DFT results

Within r2SCAN with HSE06 band edges, N in an interstitial position (N$_\text{i}$) in CuAu-ordered Ga$_{0.5}$Al$_{0.5}$As (P$\bar{4}$m2) (atomically ordered alloy, growth limit most favourable to defect formation, nitrogen chemical potential of -2.01 eV measured from the element) (remark: a lower state may be missing; the defect may not keep this charge in a larger cell; not checked against measurements) is found to have a ΔE$_{f}$(q = +2) with the Fermi energy at the VBM of 4.24 eV.
W on the In site (W$_\text{In}$) in tetragonal ordered In$_{0.5}$Al$_{0.5}$P (P$\bar{4}$m2) (optimal growth conditions for doping, W at -0.09 eV and In at 0 eV on a chemical-potential scale where the pure elements are 0) was studied in r2SCAN with HSE06 band edges (remark: not checked against measurements), where its ΔE$_{f}$(q = +2) with the Fermi energy at the VBM equals 1.49 eV, its ΔE$_{f}$(q = +1) with the Fermi energy at the VBM equals 1.69 eV, its ΔE$_{f}$(q = 0) with the Fermi energy at the VBM equals 3.10 eV, its ΔE$_{f}$(q = -1) with the Fermi energy at the VBM equals 4.98 eV, its ΔE$_{f}$(q = -2) with the Fermi energy at the VBM equals 7.60 eV and its formation energy with the Fermi level at midgap equals 2.83 eV.
H on As's site in Al4Sb3As (P-43m) (an ordered alloy, in the growth that favours it most, with chemical potentials relative to the elements of -0.71 eV for H and -1.22 eV for As) was studied in r2SCAN+rVV10 with HSE06 band edges (remark: an unsure finite-size correction; not checked against measurements), where its ΔE$_{f}$(q = -3) with the Fermi energy at the VBM equals 7.58 eV.
I on the P site (I$_\text{P}$) in cubic ordered In$_{0.25}$Al$_{0.75}$P (P$\bar{4}$3m) (chemically ordered alloy, growth conditions giving the lowest formation energy, Δμ(I) = -1.06 eV, Δμ(P) = -0.73 eV with respect to elemental I and P) was studied in r2SCAN with HSE06 band edges (remark: not converged with the cell's size; not checked against measurements), where its ΔE$_{f}$(q = +2) with the Fermi energy at the VBM equals -0.16 eV, its ΔE$_{f}$(q = +1) with the Fermi energy at the VBM equals 1.88 eV, its ΔE$_{f}$(q = 0) with the Fermi energy at the VBM equals 3.80 eV and its formation energy with the Fermi level at midgap equals 2.24 eV.